Computed values

rev-vdW-DF2 predicts that the band of the Zn-O stretch of O bonded to Hf and Zn (one mode per cell) at the reacting site after the step Zn-O-H* + Hf(NMe2)4 → Zn-O-Hf(NMe2)3* + HNMe2 (earlier: ZnMe2 binds at O-H and loses Me as CH4, then H2O replaces the grafted group's Me with OH, releasing CH4) on Q³ α-cristobalite SiO2(101) surface (4.9 SiOH nm⁻²) (supercell cross-section 1.6 nm²) (remark: not checked against measurements; the product may have lower forms) has a surface-normal component of the infrared intensity per cell of 26 km/mol.